DFT results

According to rev-vdW-DF2//r2SCAN+rVV10, the reaction Ru(EtCp)2 → C14H17Ru* + H* (by C-H scission, on the surface's metal atoms; Ru(EtCp)2 = bis(ethylcyclopentadienyl)ruthenium) at a full inhibitor layer of diethyl sulfide (bound by Et2S → C2H5S* + C2H5*; 2.2 per nm²), less one molecule per cell, on bare TiN(100) (1.78 nm² cell) (remark: not checked against measurements; other bonds change too; the inhibitors move aside, over an unknown barrier) has a reaction energy to the adsorbed products, relative to the separated reactants of 0.19 eV.
According to transition-state theory on optB88-vdW//r2SCAN+rVV10, tetrakis(dimethylamido)hafnium adsorbed on a full inhibitor layer of 1,3-diisopropylimidazol-2-ylidene (bound by IiPr → IiPr*; 1.3 per nm²), less one molecule per cell, on clean Cu(111) surface (1.48 nm² cell, gas at 10 Pa) (remark: not checked against measurements; with estimated vibrations) has a base-10 logarithm of the equilibrium fractional coverage of the intact adsorbate at 250 °C, without reactions of -6.3.
According to r2SCAN+rVV10, bis(ethylcyclopentadienyl)ruthenium adsorbed on a full inhibitor layer of (dimethylamino)trimethylsilane (bound by SiMe3(NMe2) → SiC5H14N* + ½ H2; 2.2 per nm²) on clean Ru(101̄0) surface (0.92 nm² cell) (remark: its electronic state is in doubt; r2SCAN+rVV10's magnetism here may be an artefact) has a nearest molecule-to-inhibitor H-H distance of 2.21 Å, a height of the precursor Ru atom above the topmost heavy atom of the undisturbed layer of 0.3 Å and a net molecular charge in the adsorbed state (Bader partitioning) of -0.01 e.
According to optB88-vdW//r2SCAN+rVV10, bis(ethylcyclopentadienyl)ruthenium adsorbed on a full inhibitor layer of aniline (bound by aniline → aniline*; 0.9 per nm²) on amorphous Al₂O₃ bearing 7.2 fluorine atoms per square nanometer (1.11 nm² cell) (remark: not checked against measurements; one patch of a glass that a learned potential made; the slab has a lower form) has an adsorption energy of the intact molecule, negative when bound of -1.12 eV.
At the transition-state theory on HSE06-D3(BJ)//r2SCAN+rVV10 level, the reaction [C2H3O2]* + RuCpEt(CO)2 → [C2H3O2]Ru(C5H5)Et(CO)* + CO (RuCpEt(CO)2 = dicarbonyl(cyclopentadienyl)(ethyl)ruthenium) at a full inhibitor layer of acetic acid (bound by AcOH + OH* → C2H3O2* + H2O; 3.4 per nm²) on amorphous SiO₂ with 4.1 OH/nm² (1.45 nm² cell, gas at 10 Pa) (remark: not checked against measurements; an unconfirmed saddle; one patch of a glass that a learned potential made; the slab has a lower form; with estimated vibrations) shows a log10 k_fwd (k_fwd in s⁻¹, adsorbed reactant) at 250 °C of -11.9.
According to transition-state theory on HSE06-D3(BJ)//r2SCAN+rVV10, the reaction Hf(OtBu)4 → Hf(OtBu)3* + OtBu* (Hf(OtBu)4 = tetrakis(tert-butoxo)hafnium) on pristine amorphous HfO₂ (1.19 nm² cell, gas at 10 Pa) (remark: r2SCAN+rVV10 missed its lab check on sticking probabilities; crowded by its periodic images; one patch of a glass that a learned potential made) has an Arrhenius activation energy of the reaction from the adsorbed state at 250 °C of 0.47 eV, a log10 k_fwd (k_fwd in s⁻¹, adsorbed reactant) at 250 °C of 8.0, a log kb (base 10, backward reaction, s⁻¹) at 250 °C of 6.5 and a lg(rf / s⁻¹) per site, reverse reaction excluded, T = 250 °C of 4.0.
At the transition-state theory on rev-vdW-DF2//r2SCAN+rVV10 level, MoCl5 adsorbed on a full inhibitor layer of aniline (bound by aniline → C6H6N* + ½ H2; 2.7 per nm²), less one molecule per cell, on clean W(110) surface (1.48 nm² cell, gas at 10 Pa) (remark: not checked against measurements; with estimated vibrations) shows a base-10 logarithm of the equilibrium fractional coverage of the intact adsorbate at 400 °C, without reactions of 0.0.
According to r2SCAN+rVV10, the reaction Si-H* + MoO2Cl2 → Si-(MoO2Cl2·H)* on (2×1)-reconstructed Si₀.₅Ge₀.₅(100) with each dimer atom capped by one H (1.22 nm² cell) (remark: one random arrangement of the alloy) has a dTS(H–Mo) of the bond formed in the reaction of 1.87 Å, a dTS(O–Si) of the bond formed in the reaction of 1.98 Å, a dTS(Si–H) of the bond cleaved in the reaction of 1.63 Å and a lower bound on the imaginary frequency of the transition state of 90 cm⁻¹.
At the transition-state theory on HSE06-D3(BJ)//r2SCAN+rVV10 level, MoO2Cl2 adsorbed on a full inhibitor layer of butylphosphonic acid (bound by BuPO3H2 + OH* → PC4H10O3* + H2O; 1.4 per nm²) on amorphous WO3 with 4.1 OH per nm² (a model of tungsten's native oxide) (1.46 nm² cell, gas at 10 Pa) (remark: not checked against measurements; one patch of a glass that a learned potential made; with estimated vibrations) shows a base-10 logarithm of the equilibrium fractional coverage of the intact adsorbate at 400 °C, without reactions of -8.6.
According to r2SCAN+rVV10, the reaction MoCl5 → MoCl4* + Cl* at a full inhibitor layer of butanal (bound by butanal → C4H7O* + ½ H2; 6.1 per nm²) on clean Co(0001) surface (1.47 nm² cell) (remark: an unconfirmed saddle; the inhibitors move aside, over an unknown barrier) has a dTS(Mo–Cl), reacting atoms of 3.05 Å and a dTS(Cl–Co), reacting atoms of 2.82 Å.
At the r2SCAN+rVV10 level, the reaction [C2H5O]* + Ru(tmm)(CO)3 → [C2H5O]Ru(tmm)(CO)2* + CO (Ru(tmm)(CO)3 = tricarbonyl(trimethylenemethane)ruthenium) at a full inhibitor layer of ethanol (bound by EtOH + OH* → C2H5O* + H2O; 4.5 per nm²) on hydroxylated monoclinic ZrO2(-111), with 4.5 bridging OH per nm² (1.33 nm² cell) (remark: not checked against measurements) shows a reaction energy to the adsorbed products, relative to the separated reactants of 1.34 eV and an overall energy change of reaction from isolated reactants to isolated products of 1.35 eV.
According to transition-state theory on r2SCAN+rVV10 (no better than guessing on published processes), the initial uptake of bis(ethylbenzene)molybdenum with no inhibitor on bare cubic TaN(100), distorted versus amorphous SiO2 with 4.1 OH per nm² (precursor at 10 Pa) (remark: this method missed its lab check on sticking probabilities; first steps on ideal surfaces, not a film's selectivity; one patch of a glass that a learned potential made; the limits are for a further step that takes 1 s or no time; the slab has a lower form; this approach missed its lab check on selectivity; uptake on SiO2 is rough; uptake on TaN(100) may be too high) has a lower bound on log10 of the TaN(100):SiO₂ uptake-rate ratio at 150 °C of 5.9, a lower bound on log10 of the TaN(100):SiO₂ uptake-rate ratio at 250 °C of 5.9, a lower bound on log10 of the TaN(100):SiO₂ uptake-rate ratio at 350 °C of 5.9, an upper limit of the base-10 logarithm of the uptake rate on TaN(100) relative to SiO₂ at 150 °C of 7.4, an upper limit of the base-10 logarithm of the uptake rate on TaN(100) relative to SiO₂ at 250 °C of 9.7 and an upper limit of the base-10 logarithm of the uptake rate on TaN(100) relative to SiO₂ at 350 °C of 11.3.